First-principles data

LaAu9Sn2 (space group R-3m) was studied in r²SCAN, where its ħω_p equals 3.68 eV, its √⟨v_F²⟩ equals 4.93 ×10⁵ m/s, its ρλ equals 19.5 ×10⁻¹⁶ Ω m², its lowest Drude plasma frequency equals 3.48 eV, its max. plasma freq. equals 4.05 eV and its ρ0λ along the best axis equals 17.1 ×10⁻¹⁶ Ω m².

Within r²SCAN shifted to the HSE06 gap, GaLaF6 (space group R-3m) is found to have a static refractive index n(0) of 1.53, an ε∞ of 2.35, a refractive index n (λ = 589 nm) of 1.54, a birefringence in the long-wavelength limit of 0.017, an optical anisotropy Δn (589 nm) of 0.018 and an Abbe number of 110.

Within r²SCAN+rVV10 shifted to the HSE06 gap, Bi2Ag3RbCs2 (space group R-3m) is found to have a static refractive index n(0) of 2.87, an ε∞ of 8.24, a refractive index n (λ = 589 nm) of 4.38, a birefringence in the long-wavelength limit of 0.161, an optical anisotropy Δn (589 nm) of 0.881 and a direct optical absorption onset E_onset at 1 μm⁻¹ of 2.04 eV.

Sn2TiHf3C2 (space group P3m1) was studied in r²SCAN, where its volume-normalized absorption cross section of a small nanosphere in water (400–700 nm) equals 13 μm²/μm³ and its volume-normalized absorption cross section of a small nanosphere in water (700–1350 nm) equals 6.9 μm²/μm³.

GaZn2Ir4Ti (space group P4/mmm) was studied in r²SCAN, where its average Ti Bader charge equals 1.64 e, its average Ir Bader charge equals -0.91 e, its average Zn Bader charge equals 0.58 e and its average Ga Bader charge equals 0.84 e.

Within r²SCAN+rVV10 shifted to the HSE06 gap, C4H10Cl4MoO2 (space group Cc) is found to have a static refractive index n(0) of 1.78, an ε∞ of 3.18, a refractive index n (λ = 589 nm) of 1.74, a birefringence in the long-wavelength limit of 0.090, an optical anisotropy Δn (589 nm) of 0.047 and a direct optical absorption onset E_onset at 1 μm⁻¹ of 1.71 eV.

Within r²SCAN+U, TiCr4La4BaO15 (space group Cmmm) is found to have a c-axis electron effective mass of 1.3 mₑ.

La3YGe2 (space group Immm) was studied in r²SCAN, where its calculated E_gap equals 0.00 eV.